With PBEsol+D3, we obtain for trigonal gallium aluminum indium nitride (Ga3AlIn2N6) (P31m, #157) a hole mass (harmonic mean over directions) of 0.385 m_e and an energy of mixing from GaAlN2 and GaInN2 in the P3m1 structure of -19.02 meV/atom.
With LDA, we obtain for an orthorhombic platinum silicide(010) slab (film 3.6 angstroms in thickness) a work function of 5.1 eV. As measured, PtSi (Pnma) has a work function of 5.4 eV (approximate mid-value of reported values).
With r2SCAN, we obtain for a tetragonal Ru-Ir compound RuIr(110) slab (P4/mmm, #123) (film 5.7 angstroms in thickness) a work function of 5.2 eV.
Calculations on an orthorhombic Hg2MgSTe2(100) slab (Imm2, #44) (film 4.5 angstroms in thickness) with HSE06 yield a theoretical band gap of 1.8 eV.
With PBE, we obtain for the (11-20) surface of NiAs-type MnSb (P63/mmc) (6.1 Å film) a net magnetic moment of 1.7 μB per atom.
With LDA, we obtain for a sheet of rhombohedral gallium(II) telluride (R3m, #160) (2L) (remark: doubtful) an electron affinity of 4.3 eV.
With r²SCAN+SOC, we obtain for HfTiSi2 (Pmc21) (remark: doubtful: it includes the strain energy of another functional's geometry) a formation energy of -0.8 eV per atom.
Calculations on lead incorporated on the thallium sublattice (Pb_Tl) in tetragonal CsTlClBr (P4mm, #99) (site fraction 1/8) with PBE yield a theoretical widest gap near the Fermi level of 2.704 eV and a theoretical gap between filled and empty levels of 0.000 eV.
With HSE06, we obtain for gallium incorporated on the germanium sublattice (Ga_Ge) (site 1 of 2) in orthorhombic HfGe2SiO8 (Pmmm, #47) (site fraction 1/6) a theoretical widest gap near the Fermi level of 3.159 eV and a theoretical gap between filled and empty levels of 0.000 eV.
With r2SCAN, we obtain for the (11-20) surface of CdHgTe2 (R3m) (9.4 Å film) a mean distance to the nearest neighbour of 2.784 Å, a distance between the film's outermost nuclei of 7.535 Å and a shortest distance between two atoms of 2.775 Å.
With PBEsol, we obtain for a (110) film of Ru-Ti compound RuTi (~9 Å thick, outermost Ti replaced by Al) a work function of 4.7 eV.
With PBE, we obtain for bismuth incorporated on the tin sublattice (Bi_Sn) in tetragonal tin silicide (SnSi5) (I-4m2, #119) (site fraction 1/5) (remark: doubtful: it includes the strain energy of another functional's geometry) a substitution energy of 1.1 eV.